Simulation summary

| crystal | space group | theory | G_Hill [GPa] | Young's modulus (Voigt–Reuss–Hill average) [GPa] | Poisson's ratio (Voigt–Reuss–Hill average) | longitudinal sound velocity v_l (polycrystalline) [km/s] | speed of sound (shear waves, polycrystal) [km/s] | Θ_D (elastic) [K] |
|---|---|---|---|---|---|---|---|---|
| NpP | Pm-3m | PET-OMat-S (machine-learned potential) | 12.77 | 36.61 | 0.433 | 3.059 | 1.050 | 132.7 |